DFT results

| crystal | space group | system | functional | remark | result |
|---|---|---|---|---|---|
| Nb4GeC2Sb | P-6m2, No. 187 | - | DFT (PBEsol) | - | cell volume per atom 15 Å³/atom |
| Y3IrO7 | C2221 | - | DFT (PBEsol) | not the ground state; doubtful | electron spin polarization in an energy window around E_F -38.49 % |
| Mn2Cr3GaS8 | R-3m, No. 166 | neutral antisite chromium on the manganese sublattice, 28-atom simulation cell | PBEsol+DMFT | - | maximum long-time d-shell magnetic moment in the paramagnetic phase 4.634 μB; maximum short-time (τ = 0) d-shell moment 4.676 μB |
| TaMoWReSe8 | Pmm2 | - | r²SCAN+D3(BJ) | - | cell volume per atom 21 Å³/atom |
| Sb2SSeTe | - | neutral antisite selenium on the sulfur sublattice (site 2 of 2) in a sheet, 20-atom simulation cell | HSEsol | - | VBM depth below vacuum 5.4 eV |
| SrAu2ZnSn(1 0 0) slab | I-4m2, No. 119 | 8.8 Å slab | hybrid DFT (HSE06) | - | E_vac − E_F 3.8 eV |
| Cr3Si-type V3Ge | - | antimony dopant on a germanium site, substituted fraction x = 1/8 | hybrid DFT (HSE06) | - | average DOS within approximately ±0.4 eV of the Fermi level 0.812 states/eV per atom |
| gupeiite (Fe3Si) | - | copper dopant on a silicon site, x_Cu = 25% | rMGGAC | - | average DOS within approximately ±0.4 eV of the Fermi level 0.710 states/eV per atom; electron spin polarization in an energy window around E_F -52.27 %; total magnetic moment per cell 29.16 μB; largest local magnetic moment (spin contribution) 2.609 μB |
| ordered Ag3In0.5Al0.5(11-20) slab | R-3, No. 148 | 11.5 Å slab | SOGGA | - | E_vac − E_F 4.1 eV |
| Heusler TiFe2Si(1 1 0) slab | - | 6.0 Å slab | DFT (PBEsol) | doubtful | E_vac − E_F 4.6 eV |
| Hg2SiTe4 | I-42m, No. 121 | neutral antisite mercury on the silicon sublattice, 35 atoms per supercell, pure elements as reference | DFT (LDA) | doubtful: it includes the strain energy of another functional's geometry | formation enthalpy 1.0 eV |
| RbAgInCl6(1 0 0) slab | C2, No. 5 | 3.5 Å slab | hybrid DFT (HSE06) | - | E_vac − E_F 6.6 eV |